{"formula": "Li8Nb2O9", "sg": "P-1", "case": "Co dopant on a Li site, 2i position, fractional coordinates 0.29, 0.63, 0.05", "xc": "hybrid DFT (HSE06)", "remark": "further charges may be stable", "(2+/3+) defect level above the top of the valence band [eV]": 0.78, "(2+/3+) defect level below the bottom of the conduction band [eV]": 4.16, "(+/2+) defect level above the top of the valence band [eV]": 1.85, "(+/2+) defect level below the bottom of the conduction band [eV]": 3.09, "(0/+) defect level above the top of the valence band [eV]": 4.01, "(0/+) defect level below the bottom of the conduction band [eV]": 0.93}
{"formula": "vulcanite copper monotelluride", "sg": "Pmmn", "case": "neutral Cu monovacancy, Cu-rich growth conditions", "xc": "r2SCAN+rVV10", "formation energy E_f [eV]": 0.4}
{"formula": "2-manganese tetraphosphide(010) surface", "sg": "P-1", "case": "P termination above P and Mn", "xc": "DFT (r2SCAN)", "calculated energy gap at the surface [eV]": 0.28}
{"formula": "AgCu2O2(SO4)2", "sg": "C2/m", "case": "(10-1) surface, ending in half a plane of Ag over O", "xc": "DFT (r2SCAN)", "surface formation energy [J m⁻²]": 0.1}
{"formula": "BaSrAuAs(111) surface", "sg": "F-43m", "case": "a half-occupied layer of Au termination above Ba, from the bulk band edges", "xc": "hybrid DFT (HSE06)", "VBM depth below vacuum [eV]": 3.0}
{"formula": "güggenite (Cu2MgO3)", "case": "(001) face, Mg termination above O and 2 Cu", "xc": "DFT (r2SCAN)", "Cu magnetic moment (topmost sites, within atomic spheres) [Bohr magnetons]": 0.56}
{"formula": "Dy4B4O11F2(20-1) surface", "sg": "C2/c", "case": "BOF termination above O, from the bulk band edges", "xc": "hybrid DFT (HSE06)", "remark": "4f levels left out", "VBM depth below vacuum [eV]": 8.4}
{"formula": "Y3Mg7Ru", "sg": "P6_3/mmc", "case": "dilute Mn impurity", "xc": "DFT (r2SCAN)", "remark": "it replaces Mg; with a chemical potential of -0.08 eV for the replaced atom", "solution energy relative to the elemental solute [eV]": 0.28}